formula	space group	system	functional	remark	result
bixbyite In2O3	Ia-3	F on O's site next to N on O's site, charge +1, spin 1/2, about C1 symmetry, nucleus: In with 1 N at 2.11 Å, 4 O at 2.16 to 2.19 Å and 1 F at 2.28 Å, 2.11 Å from the atom with the most spin	PBEsol on HSE06 geometries	-	e²Qq/h of ¹¹⁵In -233 MHz; atomic spin population (Voronoi partitioning) -0.006 electrons
La/Cl co-substituted tetragonal ZrO2 of space group P42/nmc, with La on 3.12% of cation sites and Cl on 1.56% of anion sites	-	stress-free, one quasi-random Zr31LaO63Cl cell	LDA	not checked against measurements; the tetragonal cell is distorted, and is tetragonal only on average	shortest edge length of the pseudo-cubic unit cell 5.074 Å; length of the middle pseudocubic axis 5.085 Å; longest pseudocubic lattice parameter 5.166 Å
gaseous Sn(NH2)2	-	name: diamidotin	CCSD(T)//ωB97X-D3(BJ)	not checked against measurements	vertical ionization energy 8.92 eV; adiabatic ionisation energy 8.53 eV; AEA 0.11 eV; VDE of the anion 0.57 eV
the aqueous cleavage of the Si-N bond of Si(NHSiH3)2(OH)-NHSiH3 (a cluster model of silicon nitride) by H3PO4 with H3O⁺	-	3 further explicit waters, etchant at 1 mol/L, its parts already together, associative path	LC-ωPBE-D3(BJ)/SMD//B3LYP-D4	this method missed its lab check; ωB97M-V's Si-N barriers are far below those from measured etch rates	Gibbs energy of activation at 25 °C taken as the largest increase from the reactants or any preceding minimum 30.0 kJ/mol; log10 of the per-bond transition state theory rate in s⁻¹ at 25 °C with 1 M preformed etchant complex 7.5
Hf0.5Zr0.5O2:C (12.5 cat%) in the monoclinic P21/c phase	-	stress-free, one quasi-random Hf14Zr14C4O64 cell	r²SCAN	not checked against measurements	orientationally averaged ε∞ 4.35
Al(CH3CH(CH2)CH3)I2 fragment on the aluminum/Sc-terminated Al3Sc(111) surface	-	-	rev-vdW-DF2	this method missed its lab check on binding energies; some starts fell apart, so it may be short-lived	ΔG_ads (harmonic approximation, 200 °C, 10 Pa) -1.03 eV; ΔG_ads (harmonic approximation, 300 °C, 10 Pa) -0.75 eV; ΔG_ads (harmonic approximation, 400 °C, 10 Pa) -0.46 eV
TaN(001)–amorphous HfO2–TaN(001) junction with O added at an areal density of 4.8 nm⁻²	-	Ta atom (bonded to 5 N at 2.22 to 2.29 Å; 4.5 Å into the electrode from the electrode's outer plane) in a stack	LAK ΔSCF on r2SCAN geometries	atoms' shifts narrowly missed their lab check; one small model of the interface; the stack has a lower, rebuilt form	Ta 4f BE shift vs. TaF5(g) (solid from EF, gas from E_vac) -12.06 eV; Ta 4f core-level shift relative to the mean binding energy inside the electrode -0.28 eV
metathesis reaction Ir(CH2CHCH2)(CO)3 + AlCl3 → IrCl(CO)3 + Al(CH2CHCH2)Cl2 in the gas phase	-	-	ωB97X-D3(BJ)	-	ΔSr(T = 298 K, P = 1 bar) 33.6 J/(mol K); ZPE correction to ΔH_rxn -3.6 kJ/mol
gaseous InMe2(nBu)	-	name: butyldimethylindium	PBE0-D3(BJ)//ωB97X-D3(BJ)	not checked against measurements	vertical ionization energy 8.31 eV; adiabatic ionisation energy 7.32 eV; AEA 0.26 eV; VDE of the anion 0.99 eV
single W adatom on W(110) with a 3:1 W:Sb mixed surface layer	-	-	RPBE	not checked against measurements; the adatom is metastable, as it's lower once it enters or rearranges the surface; it may sink or react before it hops; the adatom is partly embedded, or the surface buckles under it; the added element's arrangement is assumed	Ed (hopping, easiest direction) 1.225 eV; Ea for exchange with a surface atom 0.201 eV
shorted thin-film capacitor of wurtzite-structured Al0.67Sc0.33N(0001) with Ti-terminated TiN(111) as top and bottom electrodes	-	8 cation planes thick, ordered alloy with zigzag chains of the rarer cation, rock-salt TiN strained to fit the film, single domain, with 1/3 N added for each outermost cation at its top interface, at the bottom electrode	TASK on r2SCAN+rVV10 geometries	the same calculation in r2SCAN+rVV10 missed its lab check; the electrode is strained by up to 5.6%; an interface reacted; carriers spilled into the film in r2SCAN+rVV10, so barriers and fields reflect a pinned band edge, not the interface; includes any change in the interface's bonding	electron barrier change ΔΦn upon polarization switching (away from the electrode minus toward it) -1.22 eV
CaF2-type nickel disilicide	-	Sb_{Si}	PBEsol	not checked against measurements	elastic dipole P, with Pij = P δij (positive for expansion of the host) 13.4 eV
bare Mo(110)	-	Mo(C6H6)2 adsorbed on a full inhibitor layer of (dimethylamino)trimethylsilane (bound by SiMe3(NMe2) → SiC5H14N* + ½ H2; 2.0 per nm²), 1.54 nm² cell, gas at 10 Pa	transition-state theory on rev-vdW-DF2//r2SCAN+rVV10	not checked against measurements; a structure isn't fully relaxed; with estimated vibrations	log10 of the equilibrium fractional coverage of the molecular (non-dissociated) precursor state at 250 °C, ignoring its reactions -8.0
clean (111) facet of Cu	-	HfCl4 adsorbed on a full inhibitor layer of diethyl sulfide (bound by Et2S → C4H9S* + ½ H2; 2.7 per nm²), less one molecule per cell,, 1.48 nm² cell	r2SCAN+rVV10	-	minimum Cl(molecule)–Cu(surface) distance 2.42 Å; minimum Hf(molecule)–Cu(surface) distance 2.80 Å; Hf height of the precursor above the pristine layer's top heavy atom -1.2 Å; adsorbate net charge from Bader analysis -0.32 e
gaseous SF3	-	name: sulfur trifluoride	B2GP-PLYP-D3(BJ)//ωB97X-D3(BJ)	-	adiabatic ionisation energy 8.36 eV; AEA 2.93 eV
CH3CH(CH3)NCHCH3 adsorbed on NiAl(110) exposing both Al and Ni atoms	-	-	r2SCAN+rVV10//rev-vdW-DF2	the same calculation in rev-vdW-DF2 missed its lab check on binding energies	ΔG_ads (harmonic approximation, 200 °C, 10 Pa) 0.23 eV; ΔG_ads (harmonic approximation, 300 °C, 10 Pa) 0.50 eV; ΔG_ads (harmonic approximation, 400 °C, 10 Pa) 0.76 eV
Ru(0001), with a full layer of H in fcc hollows	-	surface Ru atom (bonded to 3 H and 9 Ru, and to Si of the adsorbate; 0.3 Å above the adsorbate-free surface's top heavy atom) beside reacted SiI4 (split into I3Si (on Ru) and I (on Ru)), coverage 0.99 per nm²	r2SCAN+rVV10	other products may be lower	shortest Ru–H bond 1.75 Å; longest Ru–H bond length 1.77 Å; minimum Ru–Ru bond length 2.69 Å; largest bonded Ru–Ru distance 2.88 Å; d(Ru–Si_ads) 2.41 Å
F at the coincidence boundary between Mo (110) and hexagonal wurtzite AlN (000-1) terminated by N	-	one solute atom per 0.84 nm², matched at 6:5 surface cells, rotated by 19.5°, AlN strained by 1.4% and -0.6%	PBEsol	the same calculation in r2SCAN missed its lab check; an idealized interface, with no sites tried inside the AlN; a lower, rearranged form isn't counted; a lower, rearranged form on a fracture surface isn't counted	Δ(2γ_int) per solute atom in the Rice-Wang model, solute on the Mo fracture surface (negative = embrittling) -2.15 eV
In-Ga-O in the amorphous phase (In:Ga at. ratio 3:1)	-	O vacancy holding one H (charge +1)	r²SCAN	not checked against measurements; a learned potential made the glass; without the cell's charged background, about 0.2 eV higher per unit of positive charge; with the core hole its sign may differ; some sites include a lasting rearrangement of the glass	initial-state ΔEB(O 1s) (mean for the defect's O neighbors within 4 Å, referenced to the same atoms in the defect-free cell, averaged over 12 sites) 0.09 eV; initial-state O 1s binding energy shift (averaged over O atoms within 4 Å of the defect, relative to the same atoms in the defect-free structure, minimum of 12 sites) -0.03 eV; initial-state O 1s core-level shift (CLS) in binding energy, averaged over O within a 4 Å radius of the defect versus the same atoms in the pristine host, highest among 12 defect sites 0.21 eV
near-interface N vacancy in Si4O5N2/Si(001)	-	1.0 Å into the amorphous Si4O5N2 from interface 2, at a site bonded to 3 Si	HSE06	one site in one model; the defect moves or rebonds away from this site	net spin magnetic moment in charge state 0 1 μB; shortest distance between Si atoms on opposite sides of the vacancy, charge state 0 2.88 Å; largest atomic Hirshfeld spin population, on Si, charge state 0 0.48 μB
aqueous cleavage of the Si-O bond of Si-OH at a corner of the cage Si4O6, whose other corners bear H (a cluster model of SiO2) by H3PO4	-	3 further explicit waters, etchant at 1 mol/L, associative path	ωB97M-V/C-PCM//B3LYP-D4	this method missed its lab check; in ωB97M-V/SMD it lies below a neighboring minimum, so is no barrier from that side	Gibbs free energy of the first transition state (Si-O bond formation) relative to the separated reactants at 25 °C 29.3 kJ/mol
VCp2 adsorbed on hydroxylated α-Al2O3(0001), with 15.3 bridging OH per nm²	-	coverage 0.73 per nm², intact	ωB97M-V//r2SCAN+rVV10	not checked against measurements	adsorption energy E_ads (negative = exothermic) -0.84 eV
atomic Cl adsorbed on Si-terminated C54-TiSi2(111)	-	-	rev-vdW-DF2	-	ΔZPE_ads 0.03 eV; q_Bader(ads) -0.70 e; work function shift on adsorption at 1 adsorbate per 1.36 nm² 0.09 eV; largest harmonic frequency of the adsorbed species 238 cm^-1
β-Si3N4(0001) functionalized with NH2 at 6.0/nm² and NH at 6.0/nm²	-	band of the Si-C stretch of CH2 bonded to C and Si (mixed with the skeletal bend at Si bonded to C, two Cl and N; 2 modes per cell) at the reacting site after the step N-H* + Si(nPr)Cl3 → N-Si(nPr)Cl2* + HCl, 1.5 nm² cell	PBEsol	not checked against measurements; the product may have lower forms; rough, from few k-points	in-plane infrared intensity Ix + Iy per cell 130 km/mol
Ga-Zn-O in the amorphous phase (Ga:Zn at. ratio 1:5)	-	H atom (of a hydroxyl; nearest O at 0.969 and 2.57 Å; its O has Zn at 2.01 Å (which has 4 O), Zn at 2.09 Å (4 O), Zn at 2.18 Å (4 O)) at interstitial H (charge +1; as a hydroxyl; nearest metals Zn at 2.6 Å, Zn at 2.7 Å, Zn at 2.8 Å, Zn at 3.0 Å and Zn at 3.0 Å)	r²SCAN	such values missed their lab check, which had only other elements; a learned potential made the glass; includes a lasting rearrangement of the glass	²H quadrupolar coupling constant (C_Q) 0.292 MHz; EFG asymmetry parameter η 0.02
gaseous SnCl3(SMe)	-	name: trichloro(methanethiolato)tin	ωB97X-D3(BJ)	-	ZPE correction 1.183 eV
OH-terminated SiO2(101) (α-cristobalite, single silanols, 4.9 OH nm⁻²)	-	etch step (*O)3Ti(OH) + HF(g) + H2O(g) → (*O)3TiF + H2O(g) + H2O(g) (HF replacing OH, with H2O as the proton's relay; Ti in place of the reacting Si atom), 1.63 nm² cell	HSE06-D3(BJ)//r2SCAN+rVV10 with a ωB97M-V cluster correction	not checked against measurements	ΣE(isolated products) − ΣE(isolated reactants) -0.41 eV; ΔE (separated reactants → adsorbed products) -1.71 eV; energy cost of releasing both volatile products from the surface into the gas phase 1.30 eV
dimerized Ge(100)-(2×1) with one terminal Ge-H bond per dimer atom	-	etch step (*Ge)2(*GeH)GeH + HF(g) + HF(g) → (*Ge)2(*GeH)GeF + HF(g) + H2(g) (HF replacing H, with a second HF as the proton's relay), 1.28 nm² cell	HSE06-D3(BJ)//r2SCAN+rVV10 with a ωB97M-V cluster correction	not checked against measurements	coadsorption energy E_coads of both reactant molecules (negative = bound) -0.46 eV; ΣE(isolated products) − ΣE(isolated reactants) -0.28 eV; ΔE (separated reactants → adsorbed products) -0.85 eV; energy cost of releasing both volatile products from the surface into the gas phase 0.57 eV
clean GaP(001)-2×4 with mixed dimers	-	reaction AsH3(g) → AsH2* + H* (dissociative adsorption; AsH2 goes to the Ga atom and H to the P atom) at the two atoms of one dimer (bare Ga and bare P), 2.36 nm² cell	HSE06-D3(BJ)//r2SCAN+rVV10	not checked against measurements	binding energy before reaction (negative if bound) -0.66 eV; reaction energy with the separated reactants as the zero of energy, to the product -1.25 eV
a-SiN:H with 20 at.% H (Si44N62H26 model)	-	reaction Si-H + HBr → Si-Br + H2 of one molecule with one Si-H bond, at one 1.47 Å bond picked as typical, with the attacked Si bonded to 1 H and 3 N, and the leaving H to 1 Si, before the molecule comes	r2SCAN+rVV10	the glass is a bond-switching model	attacked-Si Bader charge 2.98 e; net atomic charge of the leaving H from Bader analysis -0.68 e
zinc-blende SiGe	F-43m	Sn on Ge's site next to interstitial H, an ordered alloy, charge -1, C3v symmetry, local vibrational mode: the highest of 4, mainly a stretch of Si-H	r²SCAN	the cell may be too small; rough, as the stretch pulls hard on its neighbours	harmonic vibrational wavenumber 1468 cm^-1; harmonic frequency calculated in the 64-atom host supercell with one k-point 1541 cm^-1; harmonic frequency with the defect's H replaced by D 1049 cm^-1
amorphous-like RuO2 layer on Ru(0001) with 3.8 surface OH per nm² (modelling Ru's native oxide)	-	HfCl4 adsorbed on a full inhibitor layer of acetic acid (bound by AcOH + OH* → C2H3O2* + H2O; 3.8 per nm²), less one molecule per cell,, 1.57 nm² cell	r2SCAN+rVV10	not checked against measurements; a better pose may have been missed; one patch of a glass that a learned potential made; the reference layer relaxed to a lower form	energy change on adsorption of the intact molecule (negative if bound) -1.86 eV